{"formula": "C2/m AlNbO₄ (001) on P-3m1 CaMg₂As₂ (0001)", "xc": "r2SCAN+rVV10", "work of separation (WoS) [J/m2]": 0.799, "shortest interatomic distance across the interface [Å]": 2.02, "interface dipole potential [eV]": 0.132}
{"formula": "Ta(110) on YAlO3(001) (orthorhombic perovskite structure)", "xc": "r2SCAN+rVV10", "remark": "this method failed a lab check: a work of adhesion's change between two substrates", "interfacial cleavage energy [J/m2]": 2.19, "work of adhesion W_ad (at most 2γ_metal) [J/m2]": 2.19, "contact angle [degrees]": 104}
{"formula": "Cmcm Nb₂B₃ (010) on Pm-3m KTaO₃ (110)", "xc": "r2SCAN+rVV10", "remark": "this method failed a lab check: work of separation", "work of separation (WoS) [J/m2]": 1.90}
{"formula": "F-43m CdTe (111)B on P-3m1 CaMg₂N₂ (0001)", "xc": "r2SCAN+rVV10", "work of separation (WoS) [J/m2]": 0.787, "shortest interatomic distance across the interface [Å]": 2.16, "interface dipole potential [eV]": 0.834}